formula, symmetry, method, shear modulus μ [GPa], Young modulus [GPa]
monoclinic NaP4N7, C2/c, r2SCAN, 84, 203